DFT results

When KNa2 (space group P63/mmc) (r2SCAN structure) is calculated with HSE06 (remark: a lower, magnetic state may exist), the ballistic conductance per unit area across the (0001) plane is 0.311 ×10¹⁵ S/m², the ballistic conductance per unit area across the (10-10) plane is 0.313 ×10¹⁵ S/m², the ballistic conductance per unit area across the (11-20) plane is 0.315 ×10¹⁵ S/m² and the ballistic conductance per unit area across the (10-11) plane is 0.329 ×10¹⁵ S/m².